First-principles data

| Formula | Space group | Theory | Calculated fundamental gap including spin–orbit effects [eV] |
|---|---|---|---|
| HfCl3 | P63/mcm | r²SCAN+rVV10 | 0.00 |
| Ca2LaPt2 | P21/m | r²SCAN | 0.00 |
| LaPd2PtP | P4/nmm | HSE | 0.00 |
| NbW3Mo2 | Imma | r²SCAN | 0.00 |
| Ca2YW2O8(AsO4) | I41/a | r²SCAN | 4.32 |
| Pt6AuZn5 | Immm | r²SCAN | 0.00 |
| AcIrSbO | P4/nmm | r²SCAN | 0.00 |
| Ir5Ga | Cmmm | r²SCAN | 0.00 |
| TiTaCAs | P63mc | r²SCAN | 0.00 |
| Mg8Pd2Au | C2/m | r²SCAN | 0.00 |
| Sr2AuZn2 | Amm2 | r²SCAN | 0.00 |
| LiHgCdF6 | P312 | r²SCAN | 0.00 |
| YV6Sn2Ge4 | P6/mmm | r²SCAN | 0.00 |
| Hf3Ta2Ga3 | P63/mcm | r²SCAN | 0.00 |
| AcCI | C2/m | r²SCAN+rVV10 | 0.00 |
| TaFe4Au | F-43m | r²SCAN | 0.00 |
| La2Pd3AuGa4 | P-4m2 | r²SCAN | 0.00 |
| Co2TeSe3 | C2/m | r²SCAN+rVV10 | 0.00 |
| La2Pt3CuSb4 | P-4m2 | r²SCAN | 0.00 |
| Sr2EuReO6 | P21/c | r²SCAN | 0.00 |
| In2Se | Cmcm | HSE | 0.00 |
| GeTaS2 | P63/mmc | HSE | 0.00 |
| K2TlS2 | Cmc21 | HSE | 0.00 |
| PdPtAgGa | P4mm | r²SCAN | 0.00 |